{"compound": "HfPt9Ga2", "space_group": "P4/mmm", "method": "r²SCAN", "ρ × λ (worst axis) [×10⁻¹⁶ Ω m²]": 16.7}
{"compound": "Ac3SbN2", "space_group": "Cmcm, #63", "method": "r2SCAN+rVV10", "conduction-band density-of-states effective mass [m_e]": 0.48, "effective conduction band density of states (300 K) [cm^-3]": 8.5e+18, "CB1–CB2 separation [eV]": 0.15, "hole effective mass m_p* [m_e]": 0.50, "valence band DOS mass [m_e]": 1.1, "effective density of states at the valence band edge at 300 K [cm^-3]": 3e+19}